Calculations on SiH3(NiPr2) on Cl-terminated Si0.5Ge0.5(100)-(2×1), with one Cl per dimer atom (associative (non-dissociative) adsorption at 0.82 nm⁻²) with r2SCAN+rVV10 (remark: one random arrangement of the alloy; at best metastable, as a reacted form is lower in r2SCAN+rVV10) yield a minimum nonbonded Si(ads)···Cl(surf) distance of 3.60 Å.